DFT results

monoclinic CuBSeS (#9), N atom occupying a Se lattice site (N_Se), at the defect's most favorable μ limit
functional: r²SCAN with HSE06 band edges
formation energy for E_F in the middle of the band gap: 2.15 eV

Ag2GaAlS4 (I-4), Ga on Al's site, in the growth that favours it most
functional: r²SCAN with HSE06 band edges
formation energy for E_F in the middle of the band gap: 0.01 eV